Computed values

With r²SCAN, we obtain for Y2Ir3Al9 (Cmcm) an Y 4d PDOS at E_F (states/eV/Y atom) of 0.60, an Ir 5d PDOS at E_F (states/eV/Ir atom) of 0.28 and an Al 3p PDOS at E_F (states/eV/Al atom) of 0.20.
Calculations on Rb4LiCe3Se8 (R-3m, #166) with r2SCAN+rVV10 yield a Ce 5d PDOS at E_F (states/eV/Ce atom) of 0.005, a Ce 4f PDOS at E_F (states/eV/Ce atom) of 4.89 and a Se 4p PDOS at E_F (states/eV/Se atom) of 0.004.
With r2SCAN+rVV10, we obtain for Y9C4OI8 (Pmmn) an Y 4d PDOS at E_F (states/eV/Y atom) of 0.51, a C 2p PDOS at E_F (states/eV/C atom) of 0.030, an O 2p PDOS at E_F (states/eV/O atom) of 0.032 and an I 5p PDOS at E_F (states/eV/I atom) of 0.022.
Calculations on LaMnAs2 (I4/mmm, #139) with r²SCAN yield a La 5d PDOS at E_F (states/eV/La atom) of 0.63, a La 4f PDOS at E_F (states/eV/La atom) of 0.099, a Mn 3d PDOS at E_F (states/eV/Mn atom) of 1.37, an As 4s PDOS at E_F (states/eV/As atom) of 0.020 and an As 4p PDOS at E_F (states/eV/As atom) of 0.15.
Calculations on Ca2PdPt3Al4 (P-4m2) with r²SCAN yield a Ca 3d PDOS at E_F (states/eV/Ca atom) of 0.35, a Pd 4d PDOS at E_F (states/eV/Pd atom) of 0.28, a Pt 5d PDOS at E_F (states/eV/Pt atom) of 0.24 and an Al 3p PDOS at E_F (states/eV/Al atom) of 0.46.
With r²SCAN, we obtain for PdPt15Cu4 (P4/mmm) a Pd 4d PDOS at E_F (states/eV/Pd atom) of 0.88, a Pt 5d PDOS at E_F (states/eV/Pt atom) of 0.86 and a Cu 3d PDOS at E_F (states/eV/Cu atom) of 0.27.
Calculations on Ti4InGe7 (I-4m2, #119) with r²SCAN yield a Ti 3d PDOS at E_F (states/eV/Ti atom) of 0.58, an In 5s PDOS at E_F (states/eV/In atom) of 0.007, an In 5p PDOS at E_F (states/eV/In atom) of 0.063, a Ge 4s PDOS at E_F (states/eV/Ge atom) of 0.007 and a Ge 4p PDOS at E_F (states/eV/Ge atom) of 0.077.
With r²SCAN, we obtain for Ti3In (I4/mmm) a Ti 3d PDOS at E_F (states/eV/Ti atom) of 0.68, an In 5s PDOS at E_F (states/eV/In atom) of 0.010 and an In 5p PDOS at E_F (states/eV/In atom) of 0.27.
Calculations on TiVWMo3 (P21/m) with r²SCAN yield a Ti 3d PDOS at E_F (states/eV/Ti atom) of 0.74, a V 3d PDOS at E_F (states/eV/V atom) of 0.81, a W 5d PDOS at E_F (states/eV/W atom) of 0.41 and a Mo 4d PDOS at E_F (states/eV/Mo atom) of 0.44.
With r²SCAN, we obtain for Hf2Co2Ni (Immm, #71) a Hf 5d PDOS at E_F (states/eV/Hf atom) of 0.69, a Co 3d PDOS at E_F (states/eV/Co atom) of 0.54 and a Ni 3d PDOS at E_F (states/eV/Ni atom) of 0.75.
Calculations on Rh2Ga5 (C2/c, #15) with r²SCAN yield a Rh 4d PDOS at E_F (states/eV/Rh atom) of 0.28, a Ga 4s PDOS at E_F (states/eV/Ga atom) of 0.038 and a Ga 4p PDOS at E_F (states/eV/Ga atom) of 0.13.
Calculations on CaPdCuP2 (I-4m2, #119) with r²SCAN yield a Ca 3d PDOS at E_F (states/eV/Ca atom) of 0.12, a Pd 4d PDOS at E_F (states/eV/Pd atom) of 0.20, a Cu 3d PDOS at E_F (states/eV/Cu atom) of 0.088 and a P 3p PDOS at E_F (states/eV/P atom) of 0.24.
With r²SCAN, we obtain for BaPd4Al8 (I4/mmm) a Ba 5d PDOS at E_F (states/eV/Ba atom) of 0.41, a Pd 4d PDOS at E_F (states/eV/Pd atom) of 0.17 and an Al 3p PDOS at E_F (states/eV/Al atom) of 0.21.
Calculations on V3ZnN (Cmcm, #63) with r²SCAN yield a V 3d PDOS at E_F (states/eV/V atom) of 0.62, a Zn 3d PDOS at E_F (states/eV/Zn atom) of 0.013 and a N 2p PDOS at E_F (states/eV/N atom) of 0.028.
Calculations on Mg5Pt2Ag (Pbam, #55) with r²SCAN yield a Pt 5d PDOS at E_F (states/eV/Pt atom) of 0.16 and an Ag 4d PDOS at E_F (states/eV/Ag atom) of 0.031.
Calculations on Zr3NiIr2InGa2 (Amm2, #38) with r²SCAN yield a Zr 4d PDOS at E_F (states/eV/Zr atom) of 0.46, a Ni 3d PDOS at E_F (states/eV/Ni atom) of 0.32, an Ir 5d PDOS at E_F (states/eV/Ir atom) of 0.46, an In 5s PDOS at E_F (states/eV/In atom) of 0.015, an In 5p PDOS at E_F (states/eV/In atom) of 0.33 and a Ga 4s PDOS at E_F (states/eV/Ga atom) of 0.017.